Simulation summary

HSEsol predicts that a neutral tin-on-iron antisite (SnFe) (next to 8 Fe and 3 Sn) in Fe₅Sn (P3̄m1, trigonal) (36-atom cell) has an electronic density of states near the Fermi level (within about 0.4 eV) of 0.281 states/eV per atom, a spin polarization around the Fermi energy of -19.94 % and a largest atomic spin magnetic moment of 3.001 μB.
hybrid DFT (HSE06) gives Al2Fe25 (R-3m) (far pair) an electronic density of states near the Fermi level (within about 0.4 eV) of 0.488 states/eV per atom, a spin polarization around the Fermi energy of -52.25 %, a total spin magnetic moment of the cell of 74.86 μB and a largest atomic spin magnetic moment of 3.175 μB.